Calculated properties

Formula	Space group	System	Functional	Remark	Result
GeGa2Te4	R-3m	+1.6% biaxial strain in the (0001) plane	rev-vdW-DF2	doubtful	total energy per atom referenced to zero strain 3.253 meV per atom
NiTa$_{2}$	#225	+0.8% uniaxial strain along [001]	EAM (force field)	-	total energy per atom referenced to zero strain -0.030 meV per atom; σ (uniaxial, tension positive) -0.089 GPa
FeCoNi	#10	+1.6% uniaxial strain along [001], other dimensions held	EAM (force field)	-	total energy per atom referenced to zero strain 2.517 meV per atom; σ (uniaxial, tension positive) 4.348 GPa
Mo$_{2}$SSe$_{2}$Te	#156	-1.5% uniaxial strain along [0001]	MACE-MPA-0+D3(BJ) (machine-learned potential)	-	total energy per atom referenced to zero strain 0.817 meV per atom; σ (uniaxial, tension positive) -0.874 GPa
Na2HfMoO6	R3	+1.5% uniaxial strain along [1-100]	PET-OMat-S (machine-learned potential)	-	total energy per atom referenced to zero strain 0.824 meV per atom; σ (uniaxial, tension positive) 2.320 GPa
LaYAl2O6	R32	+2.4% biaxial strain in the (0001) plane, other dimensions held	GGA-PBEsol	-	total energy per atom referenced to zero strain 17.66 meV per atom; average in-plane stress (tensile positive) 11.13 GPa
Se$_{5}$Te	#5	+1.5% biaxial strain in the (010) plane	PBE+D3(BJ)	-	total energy per atom referenced to zero strain 2.454 meV per atom; average in-plane stress (tensile positive) 1.047 GPa
Mg$_{2}$ZnO$_{3}$	#139	+1.5% biaxial strain in the (001) plane, other dimensions held	GGA-PBE	-	total energy per atom referenced to zero strain 3.897 meV per atom; average in-plane stress (tensile positive) 4.873 GPa